DFT results

1. double perovskite Ba2UZnO6, +3% biaxial strain in the (001) plane: DFT-PBEsol computed E_gap 1.7 eV